Formula, Space group, Theory, Result
GaKAsH, P3m1, r2SCAN meta-GGA, mean Bader basin volume (K) 21.3 Å³; mean Bader basin volume (Ga) 17.2 Å³; mean Bader basin volume (As) 35.0 Å³; mean Bader basin volume (H) 11.2 Å³
C30H22Cl2N2O4Pt, P-1, r2SCAN+rVV10, mean Bader basin volume (N) 11.0 Å³; mean Bader basin volume (H) 5.8 Å³; mean Bader basin volume (Pt) 21.5 Å³; mean Bader basin volume (C) 10.6 Å³; mean Bader basin volume (O) 15.7 Å³; mean Bader basin volume (Cl) 31.0 Å³
CsAuBr4, C2/c, r2SCAN+rVV10, mean Bader basin volume (Cs) 37.3 Å³; mean Bader basin volume (Au) 24.0 Å³; mean Bader basin volume (Br) 37.0 Å³
Fe3Ba5F19, I4/m, r2SCAN+U, mean Bader basin volume (Ba) 24.0 Å³; mean Bader basin volume (Fe) 7.2 Å³; mean Bader basin volume (F) 14.9 Å³
CuPtBa2, P21/m, r2SCAN meta-GGA, mean Bader basin volume (Ba) 30.6 Å³; mean Bader basin volume (Pt) 35.4 Å³; mean Bader basin volume (Cu) 26.7 Å³
NbTiS4, C2/m, r2SCAN+rVV10, mean Bader basin volume (Ti) 8.8 Å³; mean Bader basin volume (Nb) 12.0 Å³; mean Bader basin volume (S) 23.8 Å³
Al2IrCa, Pnma, r2SCAN meta-GGA, mean Bader basin volume (Ca) 13.5 Å³; mean Bader basin volume (Ir) 41.5 Å³; mean Bader basin volume (Al) 10.5 Å³
Li6Sr3Ta2O11, Pmma, r2SCAN meta-GGA, mean Bader basin volume (Li) 3.0 Å³; mean Bader basin volume (Sr) 15.8 Å³; mean Bader basin volume (Ta) 9.7 Å³; mean Bader basin volume (O) 15.5 Å³
Zn2Ca3Ba, P4mm, r2SCAN meta-GGA, mean Bader basin volume (Ba) 36.8 Å³; mean Bader basin volume (Ca) 22.4 Å³; mean Bader basin volume (Zn) 47.3 Å³
C15H16O4S, P-1, r2SCAN+rVV10, mean Bader basin volume (C) 10.2 Å³; mean Bader basin volume (H) 6.6 Å³; mean Bader basin volume (O) 16.3 Å³; mean Bader basin volume (S) 5.7 Å³
SnNbTi, P63/mmc, r2SCAN meta-GGA, mean Bader basin volume (Ti) 11.8 Å³; mean Bader basin volume (Nb) 18.7 Å³; mean Bader basin volume (Sn) 24.7 Å³
ZnPd3Ba4, Pmm2, r2SCAN meta-GGA, mean Bader basin volume (Ba) 31.3 Å³; mean Bader basin volume (Pd) 33.8 Å³; mean Bader basin volume (Zn) 30.1 Å³
Mn2Cu10Sb4S13, I-42m, r2SCAN meta-GGA, mean Bader basin volume (Cu) 14.0 Å³; mean Bader basin volume (Mn) 14.1 Å³; mean Bader basin volume (Sb) 24.1 Å³; mean Bader basin volume (S) 22.8 Å³
LaGe5, Immm, r2SCAN meta-GGA, mean Bader basin volume (La) 22.1 Å³; mean Bader basin volume (Ge) 21.0 Å³
Ni2ScYSi4, Amm2, r2SCAN meta-GGA, mean Bader basin volume (Y) 14.3 Å³; mean Bader basin volume (Sc) 11.3 Å³; mean Bader basin volume (Ni) 15.2 Å³; mean Bader basin volume (Si) 16.9 Å³
C5H3AgBrNO3S, C2/c, r2SCAN+rVV10, mean Bader basin volume (Ag) 19.1 Å³; mean Bader basin volume (C) 10.1 Å³; mean Bader basin volume (O) 15.6 Å³; mean Bader basin volume (N) 13.1 Å³; mean Bader basin volume (H) 5.4 Å³; mean Bader basin volume (S) 5.0 Å³
Ti2CaSb2O, P4/mmm, r2SCAN meta-GGA, mean Bader basin volume (Ca) 15.8 Å³; mean Bader basin volume (Ti) 10.7 Å³; mean Bader basin volume (Sb) 38.9 Å³; mean Bader basin volume (O) 12.6 Å³
CuPdRhMg3Y3, P-6, r2SCAN meta-GGA, mean Bader basin volume (Y) 17.3 Å³; mean Bader basin volume (Mg) 8.4 Å³; mean Bader basin volume (Rh) 37.7 Å³; mean Bader basin volume (Pd) 36.8 Å³; mean Bader basin volume (Cu) 38.5 Å³
AgFr2AsS4, P-1, r2SCAN+rVV10, mean Bader basin volume (Fr) 41.5 Å³; mean Bader basin volume (Ag) 22.2 Å³; mean Bader basin volume (As) 14.3 Å³; mean Bader basin volume (S) 31.4 Å³
NaMgHgF5, C2/c, r2SCAN meta-GGA, mean Bader basin volume (Na) 9.2 Å³; mean Bader basin volume (Mg) 4.4 Å³; mean Bader basin volume (Hg) 20.4 Å³; mean Bader basin volume (F) 16.3 Å³
Ni3CoFe, Cmcm, r2SCAN meta-GGA, mean Bader basin volume (Fe) 10.2 Å³; mean Bader basin volume (Co) 10.7 Å³; mean Bader basin volume (Ni) 11.1 Å³
Al3IrLa, I4mm, r2SCAN meta-GGA, mean Bader basin volume (La) 22.1 Å³; mean Bader basin volume (Ir) 36.7 Å³; mean Bader basin volume (Al) 14.1 Å³
AlAc2KO5, I4/mcm, r2SCAN meta-GGA, mean Bader basin volume (K) 18.1 Å³; mean Bader basin volume (Al) 3.6 Å³; mean Bader basin volume (Ac) 21.1 Å³; mean Bader basin volume (O) 16.0 Å³
Sc4RhGa12, Im-3m, r2SCAN meta-GGA, mean Bader basin volume (Sc) 11.7 Å³; mean Bader basin volume (Rh) 20.0 Å³; mean Bader basin volume (Ga) 18.4 Å³
Ca2AsH, P4/nmm, r2SCAN meta-GGA, mean Bader basin volume (Ca) 14.1 Å³; mean Bader basin volume (As) 42.0 Å³; mean Bader basin volume (H) 9.3 Å³
C10H16BrN2O2S4Sb, P-1, r2SCAN+rVV10, mean Bader basin volume (Br) 39.5 Å³
Cu5AuGe2, I4/mmm, r2SCAN meta-GGA, mean Bader basin volume (Cu) 11.8 Å³; mean Bader basin volume (Au) 17.8 Å³; mean Bader basin volume (Ge) 15.2 Å³
Pd5InSi, P4/mmm, r2SCAN meta-GGA, mean Bader basin volume (Pd) 16.9 Å³; mean Bader basin volume (In) 14.8 Å³; mean Bader basin volume (Si) 10.0 Å³
Ti6AlGe3, Cmcm, r2SCAN meta-GGA, mean Bader basin volume (Ti) 12.7 Å³; mean Bader basin volume (Al) 18.6 Å³; mean Bader basin volume (Ge) 22.5 Å³
Mn2TiZr, P4/mmm, r2SCAN meta-GGA, mean Bader basin volume (Zr) 17.2 Å³; mean Bader basin volume (Ti) 11.9 Å³; mean Bader basin volume (Mn) 19.2 Å³
ZnCu4S4, I-42m, r2SCAN meta-GGA, mean Bader basin volume (Cu) 12.9 Å³; mean Bader basin volume (Zn) 10.8 Å³; mean Bader basin volume (S) 22.3 Å³
GeVO4, Cmmm, r2SCAN+U, mean Bader basin volume (Ge) 6.1 Å³; mean Bader basin volume (V) 6.7 Å³; mean Bader basin volume (O) 11.1 Å³